scalar-relativistic r²SCAN predicts that a two-atom system of uncharged Sn and Hg in free space (positive sign corresponds to δ+ on Hg, lowest electronic state obtained) has a μ at 1.5 Å separation of 0.21 D, a μ at 1.6 Å separation of 0.45 D, a μ at 1.8 Å separation of 0.79 D, a μ at 2 Å separation of 1.03 D, a μ at 2.2 Å separation of 1.20 D and a μ at 2.4 Å separation of 1.34 D.